MACE-MPA-0 (machine-learned potential) run on rhombohedral LaOH (No. 166), neutral vacant lanthanum site, relative to the pure elements, supercell of 24 atoms finished: E_f = 9.3 eV
HSE06 run on tetragonal sodium tetrathioantimonate (No. 114), neutral vacant antimony site, relative to the pure elements, supercell of 32 atoms finished: E_f = 6.3 eV
BLYP run on tetragonal Ti3VC2N2 (No. 123), neutral vacant titanium site (next to 4 C and 2 N), relative to the pure elements, supercell of 32 atoms (remark: doubtful: it includes the strain energy of another functional's geometry) finished: E_f = 4.8 eV
mBEEF run on tetragonal LaFeCoB2 (No. 119), neutral iron antisite on the cobalt site, relative to the pure elements, supercell of 25 atoms (remark: doubtful: it includes the strain energy of another functional's geometry) finished: E_f = 0.7 eV